Computed values

1. La2NiPdN (P4/mmm): r2SCAN meta-GGA incompressibility 104 GPa
2. Bi2NiSnO6 (P2_1/c), Sn-119 Moessbauer spectrometry: r2SCAN meta-GGA Sn IS vs. CaSnO3 or SnO2 0.22 mm/s, nuclear quadrupole splitting of Sn -0.15 mm/s, zz component of the Sn electric-field-gradient tensor in its principal axis system 1.69 ×10²¹ V/m², electric field gradient asymmetry η at the tin nucleus 0.77
3. Ba2MgC6O6N6 (R-3): r2SCAN meta-GGA band gap E_g neglecting spin-orbit coupling (r2SCAN) 4.75 eV
4. Sr2Rh3PtSn4 (P-4m2): r2SCAN meta-GGA reflectivity for light of wavelength 450 nm 45 %, reflectivity for light of wavelength 550 nm 54 %, reflectivity for light of wavelength 633 nm 59 %, reflectivity for light of wavelength 650 nm 61 %